amorphous In-Zn oxide (In:Zn = 2:1), O atom (neighbours Zn at 1.97 Å (which has 4 O), In at 2.02 Å (5 O), Zn at 2.04 Å (5 O); 3.74 Å from the defect) at an O vacancy (charge 0; the missing O was bonded to 1 In and 3 Zn; nearest metals Zn at 1.9 Å, In at 2.2 Å, Zn at 2.3 Å, Zn at 2.3 Å and In at 3.3 Å) by LAK on r2SCAN geometries (remark: such values missed their lab check; a learned potential made the glass; includes a lasting rearrangement of the glass) → ¹⁷O quadrupolar coupling constant C_Q 4.79 MHz, asymmetry parameter η of the electric field gradient tensor 0.41